non-crystalline InGaZnO4 formed by cooling at 3 kelvin per picosecond, Ga atom (with a share of the trapped electrons; neighbours O at 1.86, 1.92 and 1.99 Å; nearest metal In at 2.73 Å; 1.74 Å from the defect) at an O vacancy holding one H (charge -1; as H on metal; the missing O was bonded to 2 In and 1 Ga; nearest metals Ga at 1.7 Å, In at 1.8 Å, In at 2.2 Å, Ga at 3.3 Å and Zn at 3.5 Å) | r2SCAN (remark: a learned potential made the glass; it may ionize in a larger cell; metals trap two of the electrons, and in HSE06 such forms are almost never as stable as charge +1) | gain of s electrons in the atom's sphere (relative to the same atom without the defect) 0.13